Crystal & Symmetry & System & Theory & Remark & Result \\
\hline
P-4m2 phase of Si₃Ge with tellurium substituted for 2.08% of its silicon atoms (7.5×10²⁰ dopants per cm³) & - & ordered alloy, periodic array of neutral dopants, site beside 2 Si and 2 Ge, at the undoped r2SCAN lattice, site symmetry mm2, no spin-orbit coupling & LAK on r2SCAN geometries & the same calculation in HSE06 missed its lab check; another form is close in energy, and other methods may prefer it & optical effective mass m*_opt from rigidly filling the undoped host's conduction band with as many electrons 0.473 m0; bare plasma frequency ωp of the pristine host under rigid-band n-type doping to the same carrier density 2.10 eV \\
model native oxide of Cu: Cu₂O(100), bridging OH coverage 5.6 per nm² & - & WCl5 adsorbed, 1.43 nm² cell & transition-state theory on r2SCAN+rVV10 & not checked against measurements; a lower, reacted state exists; an electron probably moves on adsorption; includes a rearrangement of the surface & Arrhenius desorption activation energy of the intact molecule at 250 °C 2.23 eV; lg(A/s⁻¹) for desorption of the undissociated molecule, T = 250 °C 17.6; log10 of the rate coefficient for molecular desorption in s⁻¹ at 150 °C -9.0; log10 of the rate coefficient for molecular desorption in s⁻¹ at 250 °C -3.9; log10 of the rate coefficient for molecular desorption in s⁻¹ at 350 °C -0.4; log10 of the rate coefficient for molecular desorption in s⁻¹ at 450 °C 2.0 \\
amorphous In-Ga-Zn oxide (In:Ga:Zn = 2:1:1) & - & O atom (bonded to 2 In and 1 Ga; 2.64 Å from the defect) at an O vacancy (charge 0; the missing O was bonded to 3 In and 1 Zn; nearest metals In at 1.8 Å, In at 2.0 Å, Zn at 2.1 Å, In at 2.6 Å and Ga at 3.3 Å) & DFT (r2SCAN) & such values missed their lab check; a learned potential made the glass & NQCC C_Q for ¹⁷O 6.57 MHz; ηQ 0.65 \\
oxygen vacancy in amorphous InGaZnO₄ (cooling rate 270 K/ps) & - & 168-atom sample no. 3 & r2SCAN + transition-state theory & a learned potential made the glass; not checked against measurements; corrected for the glass's own relaxation & log10 D_eff [cm²/s] (T = 100 °C, EF = CBM, trapping at q = 0) -20.4; log10 D_eff [cm²/s] (T = 200 °C, EF = CBM, trapping at q = 0) -16.5; log10 D_eff [cm²/s] (T = 300 °C, EF = CBM, trapping at q = 0) -13.9; log10 D_eff [cm²/s] (T = 400 °C, EF = CBM, trapping at q = 0) -12.2 \\
C2H6 adsorbed on bare Pt(111) & - & coverage 0.94 per nm², intact & rev-vdW-DF2 & the same calculation in r2SCAN+rVV10 missed its lab check & adsorption energy, defined as E(adsorbate/surface) − E(surface) − E(free adsorbate) -0.29 eV \\
molybdenum disilicide & No. 139 & Ru diffusing interstitially & DFT (r2SCAN) & not checked against measurements; may not be converged with the cell's size & E_sol of Ru at the highest saddle point (μ_Ru = E_bulk) 7.64 eV \\
Cu(111) (clean surface) & - & reaction [C4H9S]* + Ru(tmm)(CO)3 → [C4H9S]Ru(tmm)(CO)2* + CO (Ru(tmm)(CO)3 = tricarbonyl(trimethylenemethane)ruthenium) at a full inhibitor layer of butanethiol (bound by BuSH → C4H9S* + ½ H2; 6.1 per nm²), 1.48 nm² cell, gas at 10 Pa & transition-state theory on r2SCAN+rVV10 & not checked against measurements; from a constrained structure, not a true saddle; with estimated vibrations & log10 of the first-order pre-exponential factor for reaction of the adsorbed species in s⁻¹ at 250 °C 13.0; log k (base 10, k in s⁻¹) for the surface reaction from the adsorbed state at 250 °C -59.1 \\
cubic BAs & F-43m & vacancy of B, net spin 3 μB at charge 0 and 2 μB at charge -1 & DD-r2SCAN & the spin is unsure & generalised configuration coordinate offset ΔQ between the 0 and -1 charge states 1.76 amu^½ Å; peak atomic displacement for the 0/-1 charge-state pair 0.09 Å \\
wurtzite Al0.75Sc0.25N with Y on 16.7% of the cation sites & - & stress-free, one quasi-random Al28Sc12Y8N48 cell, lowest unconstrained path found for polarization reversal in 48 formula units & r2SCAN+rVV10 & not checked against measurements & energy barrier for polarization reversal 46.4 meV per formula unit \\
a-Ta₂O₅ slab with 4.7 OH per nm² following Mo(CO)₆ → Mo(CO)₅(ads) + CO(g) & - & reaction Mo(CO)5* + H2 → Mo(CO)4(H2)* + CO, 1.27 nm² cell, gas at 10 Pa & transition-state theory on r2SCAN+rVV10 & not checked against measurements; one patch of a glass that a learned potential made; the adsorbed and transition states count from slightly different forms of the surface; the ligand could probably leave far faster unaided; the reference surface relaxed to a lower form; the saddle may be that of another motion; the slab has a lower form & log10 of the net turnover frequency in s⁻¹ at 150 °C, neglecting competing reactions -6.3; log10 of the net turnover frequency in s⁻¹ at 250 °C, neglecting competing reactions -4.0; log10 of the net turnover frequency in s⁻¹ at 350 °C, neglecting competing reactions -2.4; log10 of the net turnover frequency in s⁻¹ at 450 °C, neglecting competing reactions -1.2 \\
the reaction BHOC(CH3)(CHC(CH3)(O))* → acac* + BH* on Ir(211) & - & acac: acetylacetonate & RPBE//rev-vdW-DF2 & - & activation energy from the adsorbed reactant 0.86 eV \\
gas-phase reaction ScEtCl2 → ScCl2 + Et & - & - & a collision-limit estimate on PBE0-D3(BJ) & not checked against measurements & upper bound on log10(k∞/s⁻¹) at 200 °C -10.7; upper bound on log10(k∞/s⁻¹) at 300 °C -5.5; upper bound on log10(k∞/s⁻¹) at 400 °C -1.9 \\
5-layer stack of MoS2 in AbA CaC BcB CaC AcA stacking & - & sites lettered from the bottom, anions in capitals & DFT (LDA) & not checked against measurements; the LDA lacks long-range dispersion & interlayer binding energy per interface 12.66 meV/Å^2 \\
gas-phase reaction B(NEt2)3 + HF → BF(NEt2)2 + HNEt2 & - & - & transition-state theory on ωB97M-V//PBE0-D3(BJ) & not checked against measurements; the barrier from the reactants' complex may be much higher & log10 of the rate per molecule in s⁻¹ at a co-reactant partial pressure of 100 Pa and 200 °C -1.3; log10 of the rate per molecule in s⁻¹ at a co-reactant partial pressure of 100 Pa and 300 °C -0.5; log10 of the rate per molecule in s⁻¹ at a co-reactant partial pressure of 100 Pa and 400 °C 0.0 \\
wurtzite CoO(0001) with 5.7 bridging OH per nm² (a model of native cobalt oxide) & - & butylphosphonic acid adsorbed, 1.40 nm² cell & rev-vdW-DF2//r2SCAN+rVV10 & not checked against measurements; this method nearly closes the oxide's gap & molecular adsorption energy, E(surface + molecule) − E(surface) − E(molecule) -1.75 eV \\
amorphous Al2O3 with 7.2 OH per nm² & - & GeCl4 adsorbed, 1.11 nm² cell & ωB97M-V//r2SCAN+rVV10 & not checked against measurements; includes a surface proton's move; one patch of a glass that a learned potential made; the slab has a lower form & molecular adsorption energy, E(surface + molecule) − E(surface) − E(molecule) -0.95 eV \\
wurtzite AlN with In on 12.5% of the cation sites and La on 12.5% of the cation sites & - & stress-free, one quasi-random Al36In6La6N48 cell & DFT (LDA) & the same calculation in r2SCAN+rVV10 missed its lab check & electromechanical coupling coefficient k_t² 7.5 % \\
gaseous AsH2Cl & - & name: chloroarsine & ωB97X-D3(BJ) & - & As Hirshfeld charge 0.19 e; partial charge per H atom (Hirshfeld) -0.01 e; Cl Hirshfeld charge -0.17 e \\
P21/c monoclinic phase of HfO₂ with Ba dopants at 3.12% of cation sites and charge-neutralizing O vacancies at 1.56% of sites & - & clamped to the polar phase's (111) plane at -1% biaxial strain, in its own lowest orientation, one quasi-random Hf31BaO63 cell & r2SCAN+rVV10 & - & ρ 9.945 g cm⁻³; effective polar phonon frequency 296 1/cm \\
the gas-phase dissociation SnH(OMe) → SnH + OCH3 & - & - & B2GP-PLYP-D3(BJ)//ωB97X-D3(BJ) & not checked against measurements & bond dissociation energy D_0 3.32 eV \\
interstitial H in amorphous In-Zn oxide (In:Zn = 1:3) & - & 153-atom sample no. 7 & HSE06 (relaxed in HSE06) & a learned potential made the glass; the activation energy is too high, to judge by measurements; the highest saddle's energy is only estimated & long-range migration enthalpy Em from the ground-state site, q = +1 1.39 eV \\
additional O atom in a-Ta₃₆Si₁₄N₅₀ & - & mean over cells, without zero-point energy & DFT (r2SCAN) & not checked against measurements; one hop may have a higher saddle; the chain of hops may not join up in DFT; the glass itself settled at a site, which makes this unsure; a cell of the glass isn't fully settled; leaves out a cell with no converged saddle; for H in metallic glasses such barriers are mostly above the measured ones; a learned potential made the glass & diffusion energy barrier 2.66 eV \\
OsAl & No. 221 & F at a vacancy trap on the Os sublattice, F next to 2 Al & DFT (r2SCAN) & - & F LVM energy (lowest of 3 modes, fixed host) 11 meV; intermediate ħω of the three localized F modes in a rigid host lattice 26 meV; vibrational quantum hν of F in a rigid host (stiffest of three modes) 36 meV \\
one Y atom on a free-standing trigonal-prismatic (1H) MoSe₂ monolayer lacking one Se atom in the upper face and the Se atom directly beneath it & - & - & RPBE on r2SCAN+rVV10 geometries & not checked against measurements; leaving the opening costs more & permeation barrier across the sheet, referenced to the landing site 2.96 eV \\